First-principles data

We ran GGA-PBEsol on Ag₃SO₄F (space group P4̄3m, cubic) (biaxially strained by -1.2% in the (001) plane) and found that its calculated VBM–CBM gap is 0.57 eV.
We ran PBEsol+SOC on HfOs₄Zn₂Ge (space group P4/mmm, tetragonal) and found that its calculated VBM–CBM gap is 0.00 eV.
We ran rMS-RPBEl on IrCu₃Al₄ (space group P4/mmm, tetragonal) (remark: doubtful: it includes the strain energy of another functional's geometry) and found that its enthalpy of formation is -0.41 eV atom⁻¹.
When Ni₂Si (dinickel silicide) (space group P6₃/mmc, hexagonal) (at the lattice parameters of Pt₂Si) is calculated with GGA-PBEsol, the DOS within ~0.2 eV of E_F is 0.713 states/eV per atom and the largest local spin magnetic moment μ_spin is 0.000 μ_B.
We ran HSE06+D3(BJ) on PdTe₂Br₆ (space group P1̄, triclinic) (2 GPa) and found that its CBM effective mass is 0.49 mₑ.
We ran HSEsol on Nb₇Ti (space group I4/mmm, tetragonal) and found that its cell volume per atom is 17.4 Å3/atom.
When In₂AsPO₆ (space group R3m, rhombohedral) is calculated with vdW-DF2 (remark: doubtful: it includes the strain energy of another functional's geometry), the enthalpy of formation is -1.34 eV atom⁻¹.
We ran SevenNet-l3i5 (machine-learned potential) on Cr₈Co (space group I4/mmm, tetragonal) ([100] axis strained uniaxially by -1.2%) and found that its cell volume per atom is 11.5 Å3/atom.
We ran r2SCAN+rVV10+SOC on Ba₂Ag₄InSn₃ (space group P4̄m2, tetragonal) and found that its enthalpy of formation is -0.42 eV atom⁻¹.
We ran GGA-PBEsol on NbP₂ (niobium diphosphide) (space group P6/mmm, hexagonal) and found that its bulk modulus B_0 is 156 GPa.
We ran r²SCAN on BaCr₄InO₇ (space group F4̄3m, cubic) and found that its net spin moment is 1.00 μB per atom.
We ran MACE-MPA-0 (machine-learned potential) on Pt₂Ni (space group Cmcm, orthorhombic) and found that its Hill-averaged shear modulus G_H is 74.26 GPa, its Young's modulus (Voigt–Reuss–Hill average) is 201.6 GPa, its Hill-averaged Poisson ratio is 0.358, its longitudinal acoustic velocity (polycrystalline average) is 4.389 km/s, its polycrystalline transverse sound velocity is 2.066 km/s and its elastic Debye temperature θ_D is 285.4 K.
When CsRbMgI₄ (space group I4mm, tetragonal) is calculated with r2SCAN+rVV10, the calculated VBM–CBM gap is 3.23 eV.
When Ba3SnTe4 (space group Pmm2) is calculated with GGA-PBEsol, the CBM effective mass is 0.43 mₑ.
We ran HSE on YPt₂Sb (space group P6₃/mmc, hexagonal) (remark: doubtful: it includes the strain energy of another functional's geometry) and found that its enthalpy of formation is -1.15 eV atom⁻¹.
We ran GGA-PBEsol on Ga₂SbNAs₂ (space group P3m1, trigonal) and found that its enthalpy of formation is 0.08 eV atom⁻¹.